GaN/a-Sn₀.₇Hf₀.₃O₂ interface | dielectric-dependent PBE0 (remark: a learned potential made the glass) | theoretical insulator gap 3.921 eV
InGaAs₂/a-Y₀.₇Hf₀.₃O₁.₆₅ interface | dielectric-dependent PBE0 (remark: a learned potential made the glass; this method failed its lab check) | theoretical insulator gap 5.892 eV
3C-SiC/a-Ti₀.₆Zr₀.₄O₂ interface | dielectric-dependent PBE0 (remark: a learned potential made the glass; this method failed its lab check) | theoretical insulator gap 4.968 eV
single-layer MoS₂/a-TaO₁.₅₂N₀.₆₅ interface | dielectric-dependent PBE0 (remark: a learned potential made the glass; this method failed its lab check) | theoretical insulator gap 3.812 eV
Ge/a-Ta₀.₇Zr₀.₃O₂.₃₅ interface | dielectric-dependent PBE0 (remark: a learned potential made the glass; this method failed its lab check) | theoretical insulator gap 5.543 eV
GaN/a-Ge₀.₉Mg₀.₁O₁.₉ interface | dielectric-dependent PBE0 (remark: a learned potential made the glass) | theoretical insulator gap 6.279 eV
GaN/a-Ga₀.₅Ta₀.₅O₁.₄₅N₀.₃₆ interface | dielectric-dependent PBE0 (remark: a learned potential made the glass) | theoretical insulator gap 4.679 eV
4H-SiC/a-Ca₀.₆Ti₀.₄O₁.₄ interface | dielectric-dependent PBE0 (remark: a learned potential made the glass) | theoretical insulator gap 5.959 eV
amorphous Y0.7Hf0.3O1.2N0.3 on GaN | dielectric-dependent PBE0 (remark: a learned potential made the glass) | theoretical insulator gap 4.435 eV
GaAs/a-Al₂Si₂O₇ interface | dielectric-dependent PBE0 (remark: a learned potential made the glass; this method failed its lab check) | theoretical insulator gap 8.555 eV
Ge/a-Si₀.₆Ti₀.₄O₂ interface | dielectric-dependent PBE0 (remark: a learned potential made the glass; this method failed its lab check) | theoretical insulator gap 7.066 eV
single-layer WS₂/a-CaO interface | dielectric-dependent PBE0 (remark: a learned potential made the glass; this method failed its lab check) | theoretical insulator gap 4.768 eV
GaN/a-Zr₀.₈Ba₀.₂O₁.₁N₀.₄₇ interface | dielectric-dependent PBE0 (remark: a learned potential made the glass) | theoretical insulator gap 4.104 eV
amorphous Si0.7B0.3O1.85 on GaN | dielectric-dependent PBE0 (remark: a learned potential made the glass) | theoretical insulator gap 10.275 eV
amorphous Al0.9Sm0.1O1.5 on GaN | dielectric-dependent PBE0 (remark: a learned potential made the glass; 4f levels left out) | theoretical insulator gap 7.094 eV
4H-SiC/a-Be₀.₈Ti₀.₂O₁.₂ interface | dielectric-dependent PBE0 (remark: a learned potential made the glass) | theoretical insulator gap 6.125 eV